First-principles data

crystal  space group  system  theory  remark  result
anatase TiO2 (I41/amd) with Sn on 6.25% of the Ti sites (1.8×10²¹ cm⁻³)  -  periodic array of neutral dopants, at the undoped r2SCAN lattice, no spin-orbit coupling  HSE06 on r²SCAN geometries  not checked against measurements  number of free charge carriers in the host bands per impurity atom 0.00; calculated energy gap of the pure host crystal 3.605 eV; calculated occupied–unoccupied gap of the doped cell on the sampled k-grid 3.690 eV
the reaction Ru(dmpd)2* → Ru(CH3C(CH)CHC(CH2)CH3)(dmpd)* + H* on Ru(0001)  -  dmpd: 2,4-dimethylpentadienyl  harmonic transition-state theory on RPBE//rev-vdW-DF2  -  log10 of the reverse rate coefficient in s⁻¹ per surface site at 300 °C, for unit coverages of the reacting species -5.4; log10 γ at 300 °C, γ = reaction probability per gas-surface collision -14.2
wurtzite-structure GaN containing 25 at.% strontium and 25 at.% silicon relative to total cations  -  fully relaxed, single Ga24Sr12Si12N48 SQS, single domain  DFT (LDA)  the same calculation in r2SCAN+rVV10 missed its lab check; functionals disagree widely  33 component of the piezoelectric strain tensor d 3.9 pm/V; d33,f (clamped film, along c) 2.52 pm/V
fluorinated monoclinic HfO2(001) surface with 7.6 bridging F atoms per nm²  -  surface Hf atom (bonded to 5 O and 2 F, and to N of the adsorbate; 1.3 Å below the adsorbate-free surface's top heavy atom) beside intact adsorbed N2H4, adsorbate coverage of 0.95 per nm²  PBEsol ΔSCF on r²SCAN+rVV10 geometries  its lab check passed, but had no case like this; one of several forms of this termination; the surface is metastable, as it has a lower form; its calibration, in a metal, may not carry over; less sure for a transition metal in a compound  Hf 4f7/2 BE (vs. E_vac of the adsorbate-free surface, one-point calibration to experiment) 22.53 eV
[AsO(C2H4NO2)2(OH)2]⁻(aq)  -  trigonal bipyramidal, singlet, ligand bound by 2 amine N; ligand, in any protonation state: glycinate  B3LYP-D4/C-PCM with 12 explicit outer waters  -  mean arsenic–amine nitrogen bond length 2.050 angstrom; average As=O bond length 1.679 angstrom; mean As–O(hydroxo) distance 1.744 angstrom; total number of HBs donated to the outer solvating waters 2; hydrogen-bond number N_HB (donor: outer waters, acceptor: solute) 7
ZnTe  F-43m  Rh on Zn's site  DD-RSH-CAM  this charge state isn't settled  r_min(Rh–Te), charge state q = +1 2.60 angstrom; displacement of Rh from the lattice site in charge state +1 0.05 angstrom; r_min(Rh–Te), charge state q = 0 2.63 angstrom; displacement of Rh from the lattice site in charge state 0 0.06 angstrom; r_min(Rh–Te), charge state q = -1 2.61 angstrom; displacement of Rh from the lattice site in charge state -1 0.27 angstrom
reaction Ni(CH2CHCH2)Cp(g) + 2 chd(g) → Ni(s) + 10/3 C6H6(g) + 3 H2(g)  -  chd: 1,3-cyclohexadiene  r²SCAN+rVV10//rev-vdW-DF2  this method missed its lab check, putting depositions too far uphill  reaction energy from total electronic energies -1.47 eV; Δ_rG at 200 °C, p_i = 1 bar for every gas -3.75 eV; Δ_rG at 300 °C, p_i = 1 bar for every gas -4.11 eV; Δ_rG at 400 °C, p_i = 1 bar for every gas -4.47 eV
Si-Ge bond breaking by HF(aq) plus H3O⁺(aq) in SiGe modeled as a Si(GeH3)3-GeH3 cluster  -  adduct-free direct pathway, 1 M etchant as a preformed complex, 3 added explicit waters  LC-ωPBE-D3(BJ)/SMD//B3LYP-D4  this method missed its lab check; the change with temperature is unreliable; ωB97M-V's barriers for Ge and SiGe are far above those from measured etch rates  log10 of the Eyring rate constant per bond (s⁻¹) at 80 °C and 1 M preassociated etchant -12.7
Ge-I  -  substitutional yttrium (YGe), experimental lattice constants, 0 charge state, S = 1/2, approximate C_3v symmetry  PBEsol on HSE06 geometries  this charge is never the stable one; probably depends on the cell's size; sensitive to the k-mesh  spin population summed over all Ge atoms 0.98 electrons; spin population summed over all Y atoms 0.01 electrons
4H-SiC(0001) slab whose top Si atoms each carry one F  -  etch step (*C)3SiF + F(g) → (*C)2SiF2 + *C• (F• breaking the Si-C back bond, from the Si side), A = 0.98 nm² per surface cell  HSE06-D3(BJ)//r²SCAN+rVV10  this method missed its lab check on barriers; on the hexagonally stacked one of this polytype's two terraces; semilocal DFT tends to lower or remove radicals' barriers  intrinsic barrier from the adsorbed state 0.79 eV; apparent activation barrier relative to the separated reactants 0.75 eV; reverse barrier 1.86 eV
amorphous SiO2 slab with 2.1 –OSiMe3/nm² and 2.1 OH/nm² on its surface  -  O atom (in O3; bonded to 2 O) of reacted O3 (turned into CH3O3 (with CH3 from the slab, on Si)), adsorbate coverage of 0.69 per nm²  HSE06 ΔSCF on r²SCAN+rVV10 geometries  its lab check passed, but had no case like this; one small patch, and a learned potential made the glass; the surface is metastable, as it has a lower form; other products may be lower; less sure, as electrons probably drifted into a level that the hole pulls down  O 1s BE (vs. E_vac of the adsorbate-free surface, one-point calibration to experiment) 539.78 eV; O 1s binding energy shift relative to the substrate peak 2.24 eV
bixbyite In2O3  -  molybdenum replacing indium (MoIn), charge +1, spin 1, on the In site with 6 O at a mean 2.19 Å, about C2 symmetry, nucleus: Mo with 6 O at 2.01 to 2.16 Å, part of the defect and with the most spin  DFT-HSE06  -  Voronoi atomic spin population ρ 1.623 electrons; s-orbital spin population in the atom's PAW sphere 0.007 electrons; N_d↑ − N_d↓ in the atom's PAW sphere 1.479 electrons; f-orbital spin population in the atom's PAW sphere 0.001 electrons